Computed values

MgZn3O4 in Cm by PBE → shortest distance from Mg to its first shell of neighbours 1.981 Å, longest distance from Mg to its first shell of neighbours 1.996 Å
high-temperature clinoenstatite (magnesium metasilicate) by r²SCAN → shortest distance from Mg to its first shell of neighbours 2.002 Å, longest distance from Mg to its first shell of neighbours 2.292 Å
I2 Mg1 O6 in P21, monoclinic by PBE → shortest distance from Mg to its first shell of neighbours 2.081 Å, longest distance from Mg to its first shell of neighbours 2.146 Å
MgGeO3 (magnesium metagermanate) in C2/m, monoclinic by PBEsol → shortest distance from Mg to its first shell of neighbours 2.012 Å, longest distance from Mg to its first shell of neighbours 2.140 Å
Cd1 Mg2 O4 Zn1 in Pm, monoclinic by PBEsol → shortest distance from Mg to its first shell of neighbours 1.930 Å, longest distance from Mg to its first shell of neighbours 2.015 Å
Cd1 Mg1 O4 Zn2 in Pm, monoclinic by PBE → shortest distance from Mg to its first shell of neighbours 1.964 Å, longest distance from Mg to its first shell of neighbours 2.036 Å
MgZn4O5 in Cm by r²SCAN → shortest distance from Mg to its first shell of neighbours 1.958 Å, longest distance from Mg to its first shell of neighbours 1.964 Å
Mg3CdZn4O8 in Pm by PBE → shortest distance from Mg to its first shell of neighbours 1.939 Å, longest distance from Mg to its first shell of neighbours 2.037 Å
Ge2 Mg1 Sb4 Sn1 in Cm, monoclinic by r²SCAN → shortest distance from Mg to its first shell of neighbours 2.927 Å, longest distance from Mg to its first shell of neighbours 3.463 Å
Mg3 Mn1 O4 in C2/m, monoclinic by PBEsol → shortest distance from Mg to its first shell of neighbours 2.091 Å, longest distance from Mg to its first shell of neighbours 2.134 Å
Mg1 O6 Sn5 in Pm, monoclinic by r2SCAN+D3(BJ) → shortest distance from Mg to its first shell of neighbours 1.949 Å, longest distance from Mg to its first shell of neighbours 2.042 Å
MgCo3O4 in P2/m by PBEsol → shortest distance from Mg to its first shell of neighbours 2.077 Å, longest distance from Mg to its first shell of neighbours 2.084 Å
MgSnO2 in P21/m by r2SCAN+D3(BJ) → shortest distance from Mg to its first shell of neighbours 1.979 Å, longest distance from Mg to its first shell of neighbours 2.003 Å
B1 Mg1 Na1 O3 in C2/c, monoclinic by PBE → shortest distance from Mg to its first shell of neighbours 2.093 Å, longest distance from Mg to its first shell of neighbours 2.137 Å
Mg1 O8 Zn7 in C2/m, monoclinic by PBEsol → shortest distance from Mg to its first shell of neighbours 2.110 Å, longest distance from Mg to its first shell of neighbours 2.115 Å